Compound & Case & Method & Remark & Result \\
\hline
clean TiN(100) & reaction SiMe2(nBu)(NMe2) → C8H20NSi* + H* (by C-H scission, with the H going to the surface's N; SiMe2(nBu)(NMe2) = butyl(dimethylamino)dimethylsilane), surface cell area 1.16 nm², p = 10 Pa & transition-state theory on rev-vdW-DF2//r2SCAN+rVV10 & this method missed its lab check on sticking probabilities; crowded by its periodic images; the product can fall back, so it assumes a further step that takes 1 s; with estimated vibrations & log10 of the net rate per site in s⁻¹, ignoring competing reactions (150 °C) -12.7; log10 of the net rate per site in s⁻¹, ignoring competing reactions (250 °C) -13.7; log10 of the net rate per site in s⁻¹, ignoring competing reactions (350 °C) -14.3; log10 of the net rate per site in s⁻¹, ignoring competing reactions (450 °C) -14.7 \\
amorphous TiO2 surface with an OH density of 4.1 nm⁻² & reaction O-H* + Ru(EtCp)2 → O-Ru(EtCp)* + EtCpH (Ru(EtCp)2 = bis(ethylcyclopentadienyl)ruthenium) at a full inhibitor layer of (dimethylamino)trimethylsilane (bound by SiMe3(NMe2) + H* → SiC3H9* + C2H7N; 3.4 per nm²), less one molecule per cell,, surface cell area 1.46 nm², p = 10 Pa & transition-state theory on r2SCAN+rVV10 & not checked against measurements; one patch of a glass that a learned potential made; with estimated vibrations & log10 of the net rate per site in s⁻¹, ignoring competing reactions (150 °C) -15.4; log10 of the net rate per site in s⁻¹, ignoring competing reactions (250 °C) -12.8; log10 of the net rate per site in s⁻¹, ignoring competing reactions (350 °C) -11.0 \\
H-terminated Si(110) (one H per top-layer Si atom) & reaction Si-H* + BCl3 → Si-BCl2* + HCl, surface cell area 1.25 nm², p = 10 Pa & transition-state theory on rev-vdW-DF2//r2SCAN+rVV10 & this method missed its lab check on sticking probabilities; with estimated vibrations & log10 of the net rate per site in s⁻¹, ignoring competing reactions (150 °C) -18.6; log10 of the net rate per site in s⁻¹, ignoring competing reactions (250 °C) -15.0; log10 of the net rate per site in s⁻¹, ignoring competing reactions (350 °C) -12.5; log10 of the net rate per site in s⁻¹, ignoring competing reactions (450 °C) -10.7 \\
dehydrated amorphous SiO2 with 1.4 free OH groups per nm² and strained, exposed Si atoms & reaction PH3 → PH2* + H* (opening one of the surface's Si-O bonds), surface cell area 1.45 nm², p = 10 Pa & transition-state theory on rev-vdW-DF2//r2SCAN+rVV10 & this method missed its lab check on sticking probabilities; one patch of a glass that a learned potential made; the product can fall back, so it assumes a further step that takes 1 s; the slab has a lower form; with estimated vibrations & log10 of the net rate per site in s⁻¹, ignoring competing reactions (150 °C) -5.9; log10 of the net rate per site in s⁻¹, ignoring competing reactions (250 °C) -6.6; log10 of the net rate per site in s⁻¹, ignoring competing reactions (350 °C) -7.3; log10 of the net rate per site in s⁻¹, ignoring competing reactions (450 °C) -7.8 \\
amorphous HfO2 surface with an OH density of 6.7 nm⁻² & reaction O-H* + Ru(EtCp)2 → O-Ru(EtCp)* + EtCpH (Ru(EtCp)2 = bis(ethylcyclopentadienyl)ruthenium) at a full inhibitor layer of ethanol (bound by EtOH + OH* → C2H5O* + H2O; 5.9 per nm²), less one molecule per cell,, surface cell area 1.19 nm², p = 10 Pa & transition-state theory on HSE06-D3(BJ)//r2SCAN+rVV10 & not checked against measurements; an unconfirmed saddle; one patch of a glass that a learned potential made; with estimated vibrations & log10 of the net rate per site in s⁻¹, ignoring competing reactions (150 °C) -27.0; log10 of the net rate per site in s⁻¹, ignoring competing reactions (250 °C) -22.0; log10 of the net rate per site in s⁻¹, ignoring competing reactions (350 °C) -18.7 \\
bare Mo(110) & reaction [C4H9S]* + Mo(PhEt)2 → [C4H9S]Mo(PhEt)* + PhEt (Mo(PhEt)2 = bis(ethylbenzene)molybdenum) at a full inhibitor layer of butanethiol (bound by BuSH → C4H9S* + ½ H2; 5.9 per nm²), less one molecule per cell,, 1.54 nm² cell, gas at 10 Pa & transition-state theory on optB88-vdW//r2SCAN+rVV10 & not checked against measurements; a structure isn't fully relaxed; from a constrained structure, not a true saddle; its electronic state is in doubt; the final products' energy is unknown; with estimated vibrations & log10 of the net rate per site in s⁻¹, ignoring competing reactions (150 °C) -53.9; log10 of the net rate per site in s⁻¹, ignoring competing reactions (250 °C) -44.0; log10 of the net rate per site in s⁻¹, ignoring competing reactions (350 °C) -37.2 \\
amorphous Al2O3 surface with an OH density of 7.2 nm⁻² & reaction O-H* + GaMe3 → O-GaMe2* + CH4 (GaMe3 = trimethylgallium) at a full inhibitor layer of (dimethylamino)trimethylsilane (bound by SiMe3(NMe2) + H* → SiC3H9* + C2H7N; 2.7 per nm²), less one molecule per cell,, surface cell area 1.11 nm², p = 10 Pa & transition-state theory on HSE06-D3(BJ)//r2SCAN+rVV10 & not checked against measurements; one patch of a glass that a learned potential made; the slab has a lower form; with estimated vibrations & log10 of the net rate per site in s⁻¹, ignoring competing reactions (150 °C) 4.4; log10 of the net rate per site in s⁻¹, ignoring competing reactions (250 °C) 4.3; log10 of the net rate per site in s⁻¹, ignoring competing reactions (350 °C) 3.9 \\
amorphous Si3N4 with 4.3 NH2 and 4.3 NH per nm² & reaction [C5H7O2]* + HfCp(OMe)3 → OMe* + [C5H7O2]Hf(C5H5)(OMe)2 (HfCp(OMe)3 = (cyclopentadienyl)trimethoxohafnium) at a full inhibitor layer of acetylacetone (enol) (bound by Hacac + NH2* → C5H7O2* + NH3; 3.4 per nm²), less one molecule per cell,, 1.16 nm² cell, gas at 10 Pa & transition-state theory on r2SCAN+rVV10 & not checked against measurements; an unconfirmed saddle; its edge-sharing tetrahedra may be unusually reactive; one patch of a glass that a learned potential made; the slab has a lower form; with estimated vibrations & log10 of the net rate per site in s⁻¹, ignoring competing reactions (150 °C) -28.6; log10 of the net rate per site in s⁻¹, ignoring competing reactions (250 °C) -24.3; log10 of the net rate per site in s⁻¹, ignoring competing reactions (350 °C) -21.3 \\